DFT results

[r2SCAN+rVV10] wurtzite MgTe [P63mc]: mean linear thermal expansivity at 100 K = 0.7 ppm/°C, mean linear thermal expansivity at 200 K = 4.0 ppm/°C, mean linear thermal expansivity at room temperature = 4.9 ppm/°C, mean linear thermal expansivity at 400 K = 5.3 ppm/°C, mean linear thermal expansivity at 500 K = 5.5 ppm/°C, mean linear thermal expansivity at 700 K = 5.7 ppm/°C